{"compound": "MgAg2Zn3", "space_group": "P6/mmm", "method": "PET-OMat-S (machine-learned potential)", "formation energy from the elements [eV/atom]": -0.09}